Computed values

Formula; Symmetry; Method; Remark; Magnetization M [Bohr magnetons per atom]
Sc2PdAu3; P4mm; r²SCAN; -; 0.0
ScTiO3; Cc; HSE; -; 0.0
KMo3S3; P63/m; r²SCAN; -; 0.0
HgZn2Al2; Immm; r2SCAN+rVV10; -; 0.0
LiNbMoS4; P2/m; HSE06+D3; -; 0.0
Bi4Ti3O12; Aea2; r²SCAN; -; 0.0
Tm2Zr5Nb; Amm2; r²SCAN; 4f moments left out; 0.0
Mg2CdGa; I4/mcm; r²SCAN; -; 0.0